Simulation summary

* process Ti(O)H2(g) + e⁻ → TiH2⁺(g, rearranged) + O(g) + 2e⁻: r²SCAN-D4//ωB97X-D3(BJ) (remark: not checked against measurements) thermochemical threshold Eth(0 K) 14.10 eV
* Σ11 (995)/(-3 -3 13)[1-10] asymmetric tilt grain boundary in fcc Rh: r²SCAN + Landauer transport (remark: this method missed its lab check; a lower structure may exist; may depend on the cell's size) ASR (area-specific resistance) 0.353 fΩ m², mean probability of electron backscattering into the (995) grain for incidence from that grain 43.4 %, mean probability of electron backscattering into the (-3 -3 13) grain for incidence from that grain 46.3 %, G/A (Landauer) 1.271 ×10¹⁵ S/m²
* BiPd in P6_3/mmc: DFT (PBEsol) (remark: not checked against measurements) total Fermi surface area, summed over both spins 31.2 Å⁻², average Fermi velocity 9.88 ×10⁵ m/s, N(EF) 0.493 states/(eV atom)
* wurtzite aluminium nitride in P6_3mc, Pt at the Al position, charge state -3, Pt relaxed off-center: PBEsol (partly with r²SCAN force constants) + T-matrix (remark: not checked against measurements; the defect's scattering is probably a little low; a weak resonance can come from the cell's size) phonon-scattering resonance frequency f_res 1.8 THz
* SiH4 on fluorinated cubic bixbyite Y2O3(111) with F_br at 3.1 nm⁻², molecular adsorption, coverage 0.52 nm⁻²: ωB97M-V//r²SCAN+rVV10 (remark: not checked against measurements) adsorption energy E_ads (negative = exothermic) -0.64 eV
* Si(100)-(2×1) with two F atoms per dimer, one at each end, reacted H2O2 (split into 2 × OH (on Si)), adsorbed at an areal density of 0.85/nm²: r²SCAN on r²SCAN+rVV10 geometries (remark: other products may be lower) adsorbate-induced vacuum level shift relative to the adsorbate-free surface -0.48 eV
* In3La in Pm-3m: RPBE + Boltzmann transport with electron-phonon scattering (remark: the same calculation in r2SCAN missed its lab check) phonon contribution to the electrical resistivity at 295 K 19.7 μΩ·cm, phonon-limited electron mean free path at 295 K, calculated as ρλ divided by the phonon-limited resistivity 6.57 nm
* gas-phase oxidative addition Ru(PhEt) + H2O → RuH(PhEt)(OH), PhEt: ethylbenzene: ωB97X-D3(BJ) reacting O-H bond distance in reactant 2 0.96 Å, BO_Mayer(O–H) of the reacting bond in reactant 2 1.00, Hirshfeld charge on O in the second reactant -0.33 e
* a-Si3N4 with 4.3 NH2/nm² and 4.3 NH/nm², reaction Mo(MeCp)(CO)2(NO) → Mo(MeCp)(CO)(NO)* + CO (Mo(MeCp)(CO)2(NO) = dicarbonyl(methylcyclopentadienyl)(nitrosyl)molybdenum) at a full inhibitor layer of acetylacetone (enol) (bound by Hacac + NH2* → C5H7O2* + NH3; 3.4 per nm²), in-plane cell area 1.16 nm², pressure of the gas 10 Pa: transition-state theory on rev-vdW-DF2//r²SCAN+rVV10 (remark: not checked against measurements; from a constrained structure, not a true saddle; its edge-sharing tetrahedra may be unusually reactive; one patch of a glass that a learned potential made; the slab has a lower form; with estimated vibrations) decadic logarithm of the rate coefficient in s⁻¹ for reaction out of the adsorbed state at 250 °C -34.3
* bare TiN(100) slab, inhibitor layer of 1,3-dimethylimidazol-2-ylidene (bound by IMe → C5H7N2* + ½ H2), surface cell area 1.78 nm², 0.6 molecules nm⁻²: r²SCAN+rVV10 surface work function 2.46 eV
* cubic Al<sub>2</sub>Y in Fd-3m, #227, Cl substituting for Al in an off-center position: r²SCAN + defect scattering theory (remark: not checked against measurements) specific residual resistivity (dilute limit) 39.6 μΩ cm per at.%
* gaseous AlH(SiH3)⁻, singlet, anion of: hydrido(silyl)aluminium: ωB97X-D3(BJ) Hirshfeld charge q(Al) -0.29 e, Hirshfeld charge of the lone H atom attached to the central Al atom -0.25 e, total charge of the silyl moiety in the Hirshfeld scheme -0.46 e
* C15 HfW2 in Fd-3m, r2SCAN structure: PBEsol + Boltzmann transport with a constant mean free path (remark: not checked against measurements) three-axis-averaged transverse orbital Δρ/ρ(0) at Bℓ = 100 T nm (ℓ the mean free path) 0.72 %, three-axis-averaged transverse orbital Δρ/ρ(0) at Bℓ = 1000 T nm (ℓ the mean free path) 27 %, longitudinal orbital MR ratio [ρ(B) − ρ(0)]/ρ(0) at Bℓ = 100 T nm, three-axis mean 0.11 %, longitudinal orbital MR ratio [ρ(B) − ρ(0)]/ρ(0) at Bℓ = 1000 T nm, three-axis mean 4.2 %
* CF3CCH2 + F dissociation channel of the isolated CF3CF=CH2 molecule, parent molecule: 2,3,3,3-tetrafluoropropene: B2GP-PLYP-D3(BJ)//ωB97X-D3(BJ) (remark: not checked against measurements) bond dissociation energy at 0 K 5.22 eV
* GaNi in Pm-3m, 1/2[11-1](112) slip: LDA on r²SCAN geometries (remark: not checked against measurements) generalized stacking fault energy (GSFE) at the end of the slip path, relaxed only normal to the fault plane 735 mJ/m²
* amorphous indium gallium zinc oxide with an atomic ratio of In:Ga:Zn = 2:1:1, Ga atom (bonded to 4 O; 3.65 Å from the defect) at an O vacancy (charge 0; the missing O was bonded to 1 In, 1 Ga and 2 Zn; nearest metals In at 1.5 Å, Ga at 1.8 Å, Zn at 1.8 Å, Zn at 2.8 Å and Ga at 3.7 Å): HSE06 on r²SCAN geometries (remark: such values missed their lab check; a learned potential made the glass) ⁷¹Ga quadrupolar coupling constant C_Q 14.6 MHz
* low-density amorphous InGaZnO4 (5.53 g/cm³), O atom (bonded to 2 Ga and 1 Zn at 1.85 to 1.93 Å), no defects, quench #2: r²SCAN with semicore states (remark: such values missed their lab check; a learned potential made the glass) oxygen-17 quadrupolar coupling C_Q 5.06 MHz
* Mo(110) with its terrace covered by 3.6 I per nm², etch step *MoI + *I → MoI2(g) (the Mo is an adatom, and takes I from the terrace), in-plane supercell area: 1.12 nm2: rev-vdW-DF2//r²SCAN+rVV10 (remark: not checked against measurements; other bonds change too; the open-shell product is less sure) effective barrier including desorption, defined as the largest rise from any state to a later state 6.48 eV
* a Si dangling bond (backed by two Si and one Ge) near the interface of HfO2/SiO2 on Si0.75Ge0.25(001) strained to Si, 0.4 Å into the Si0.75Ge0.25 from interface 1, the upper (001) face of Si0.75Ge0.25 against SiO2, total charge +1, reaction: Si-H → bare Si + H in a nearby bond: HSE06 + transition-state theory with a kT/h prefactor (remark: one path at one site in one model; the products have a lower arrangement; this method missed its lab check) log10(k_reverse [s⁻¹]) at 125 °C, incl. ZPE 6.6, log10(k_reverse [s⁻¹]) at 400 °C, incl. ZPE 9.4
* rearranged form of bare β-Ga2O3(010), after adsorbing 7.3 H per nm², reaction H(g) → H(surface), 1.37 nm² cell: rev-vdW-DF2//r²SCAN+rVV10 (remark: not checked against measurements; a rebuilt layer, which a real surface needn't reach) coverage-averaged reaction energy, 0 → this coverage -2.98 eV
* RhNiAs in P4/nmm, structure optimized with r2SCAN: HSE06 hybrid DFT ρ₀λ product along a (constant mean free path approximation) 27.7 ×10⁻¹⁶ Ω m², resistivity–mean free path product for transport along c, constant-λ approximation 39.3 ×10⁻¹⁶ Ω m², ρλ product (constant mean free path, from the direction-averaged conductivity) 30.7 ×10⁻¹⁶ Ω m²
* clean (110) surface of RuAl, Zn atom (in CH3Zn; bonded to C, and to 2 Ru of the surface) of reacted ZnMe2 (split into CH3Zn (on Ru) and CH3 (on Al and Ru)), adsorbed at an areal density of 1.00/nm²: r²SCAN+rVV10 (remark: other products may be lower) length of the Zn–C bond 1.94 Å, minimum Zn–Ru bond distance to the substrate 2.53 Å, maximum bond length r_max(Zn–Ru_surf) 2.54 Å, z − z(top heavy atom of the adsorbate-free surface) 2.0 Å
* m-zirconium(IV) oxide, Te at the O position, O site surrounded by 4 Zr atoms averaging 2.21 Å away, m_tot(q = +4) = 0 μB, m_tot(q = +3) = 1 μB: DD-r²SCAN (remark: it has rearranged away from the named sites; one charge is never the lowest (negative U); an unsure charge correction; the host also self-traps holes; such values missed their lab check) FWHM at 0 K of the luminescence from hole capture by a centre of charge +3 0.56 eV
* gaseous InH2(NEt2), name: (diethylamido)dihydridoindium: binary-encounter-Bethe (BEB) theory on Hartree-Fock orbitals with an ωB97M-V threshold (remark: not checked against measurements) electron collisional ionisation rate coefficient in a Maxwellian plasma with kT_e = 2 eV 6.6e-16 m³/s, electron collisional ionisation rate coefficient in a Maxwellian plasma with kT_e = 3 eV 4.3e-15 m³/s, electron collisional ionisation rate coefficient in a Maxwellian plasma with kT_e = 5 eV 2.5e-14 m³/s, electron collisional ionisation rate coefficient in a Maxwellian plasma with kT_e = 10 eV 1.2e-13 m³/s